orthorhombic AlCLu (space group No. 63), with the lattice vectors of YAlC; HISS; density of electronic states g(E) within roughly 0.2 eV on either side of the Fermi level 0.078 states/eV per atom
tetragonal Al5Mn2Mo (space group No. 139), ε = -4.5% along [100], all other strain components zero; HSEsol; density of electronic states g(E) within roughly 0.2 eV on either side of the Fermi level 0.311 states/eV per atom; near-E_F spin polarization 0.38 %; maximum atom-resolved spin moment 3.451 μB
monoclinic C4HfNbTaW (space group No. 8); HSE06; density of electronic states g(E) within roughly 0.2 eV on either side of the Fermi level 0.242 states/eV per atom
orthorhombic Fe3Ni2Pt (space group No. 65), [001]–[100] shear strain: +2.4%; AM05; density of electronic states g(E) within roughly 0.2 eV on either side of the Fermi level 0.621 states/eV per atom; near-E_F spin polarization -40.84 %; maximum atom-resolved spin moment 2.682 μB
HfCoSn (space group P-62m); PBEsol (remark: doubtful: the average over energy may be far from the value at the Fermi level itself, and can even change the other way); density of electronic states g(E) within roughly 0.2 eV on either side of the Fermi level 0.313 states/eV per atom
orthorhombic Ga3Rh4Sc (space group No. 47); PBEsol; density of electronic states g(E) within roughly 0.2 eV on either side of the Fermi level 0.310 states/eV per atom
orthorhombic Ag3CuLiZn4 (space group No. 44), +1.5% (010) biaxial strain, out-of-plane dimension fixed; PBEsol; density of electronic states g(E) within roughly 0.2 eV on either side of the Fermi level 0.274 states/eV per atom; strain energy 4.412 meV per atom; average in-plane stress (tensile positive) 3.152 GPa
tetragonal Ag6CdGa (space group No. 123), with the lattice vectors of Ag6ZnGa; r2SCAN+SOC; density of electronic states g(E) within roughly 0.2 eV on either side of the Fermi level 0.294 states/eV per atom
hexagonal Co3Rh (space group No. 187), uniaxial [0001] strain of -1%; r2SCAN+rVV10; density of electronic states g(E) within roughly 0.2 eV on either side of the Fermi level 0.770 states/eV per atom; ⟨v_F⟩ 3.877 10⁵ m/s; near-E_F spin polarization -59.61 %; maximum atom-resolved spin moment 1.913 μB
cubic Cu3Ti (space group No. 221); HSE06; density of electronic states g(E) within roughly 0.2 eV on either side of the Fermi level 0.626 states/eV per atom; near-E_F spin polarization 36.32 %; maximum atom-resolved spin moment 1.498 μB
tetragonal cesium tetrafluoroaurate (space group No. 123); WC; density of electronic states g(E) within roughly 0.2 eV on either side of the Fermi level 0.156 states/eV per atom
orthorhombic CdPbTe2 (space group No. 38); rev-vdW-DF2; density of electronic states g(E) within roughly 0.2 eV on either side of the Fermi level 0.217 states/eV per atom